Computed values

We ran r2SCAN+rVV10 on the (100) surface of half-Heusler LaPtBi (F-43m) and found that its surface energy per unit area is 1.0 J/m².
When the (1 1 0) surface plane of Pd₂SrP₂ (I4/mmm) is calculated with PBE, the surface energy per unit area is 0.8 J/m².
When the (111) surface of Heusler YPd2Pb (Fm-3m) is calculated with r²SCAN, the surface energy per unit area is 1.1 J/m².
We ran r2SCAN+D4 on the (0 0 1) surface plane of aluminium oxychloride (Pmmn) and found that its surface energy per unit area is 0.1 J/m².
We ran r²SCAN on the (3 3 1) surface plane of HgAu₂Zr (Fm-3m) and found that its surface energy per unit area is 1.2 J/m².
We ran r2SCAN+rVV10 on the (0001) surface plane of CuBiTe₂ (P-3m1) and found that its surface energy per unit area is 0.1 J/m².
We ran r²SCAN on the (2 1 1) surface plane of B2 ZnAu and found that its surface energy per unit area is 0.9 J/m².
We ran r2SCAN+rVV10 on the (0 1 0) surface plane of orthorhombic tungsten diphosphide and found that its surface energy per unit area is 1.8 J/m².
We ran r²SCAN on the (0 0 1) surface plane of Ru₃Ta₆Ca (P4/mmm) (alt. termination) and found that its surface energy per unit area is 1.4 J/m².
When the (10-12) surface of LaAuSn (P63mc) is calculated with r²SCAN, the surface energy per unit area is 0.9 J/m².
When the (011) surface of La2Ru (Pnnm) is calculated with PBE (remark: perhaps lowered by a distortion), the surface energy per unit area is 0.7 J/m².
When the (111) surface of RbKPt4 (F-43m) (another cut) is calculated with r2SCAN+rVV10, the surface energy per unit area is 1.1 J/m².